Calculated properties

F on O's site in amorphous InGaZnO4 of low density (5.24 g/cm³), Fermi level at the conduction band minimum, against ½F2 and ½O2 | DD-PBE0 (remark: a learned potential made the glass; not checked against measurements) | standard deviation of the formation energy over sites, charge state +1: 0.27 eV